First-principles data

## Y2CF2 (P63mc)
DFT-r2SCAN results
density ρ: 5.07 g/cm³
ΔE vs. competing phases: 47 meV/atom
cohesive energy: 6.18 eV per atom

## Ac2O3 (Pnma)
DFT-r2SCAN results
density ρ: 9.38 g/cm³
ΔE vs. competing phases: 80 meV/atom
cohesive energy: 6.62 eV per atom
expt.: Ac2O3 (P-3m1): density 9.19 g/cm³ (printed as specific gravity)

## Zr2NbReC4 (P63/mmc)
DFT-r2SCAN results
density ρ: 9.08 g/cm³
ΔE vs. competing phases: 137 meV/atom
cohesive energy: 7.50 eV per atom
N(EF): 0.26 per eV per atom

## BiSb3Te6 (R-3m)
r2SCAN+rVV10 results
density ρ: 6.66 g/cm³
ΔE vs. competing phases: 1 meV/atom
cohesive energy: 2.76 eV per atom